Simulation summary

According to DFT (r2SCAN), a Ga dangling bond (backed by two Sb and one O) with added H near the interface of Al2O3 on Ga-terminated GaSb(001) (0.0 Å into the GaSb from interface 1, the upper cation-terminated (001) face of GaSb against Al2O3) (remark: one site in one model; a lower structure may be missing; not checked against measurements) has a binding energy (positive if bound) relative to interstitial H 7.5 Å into the GaSb (Fermi level at the VBM of GaSb) of 1.72 eV, a binding energy (positive if bound) relative to interstitial H 7.5 Å into the GaSb (Fermi level at mid-gap of GaSb) of 1.88 eV and a binding energy (positive if bound) relative to interstitial H 7.5 Å into the GaSb (Fermi level at the CBM of GaSb) of 1.72 eV.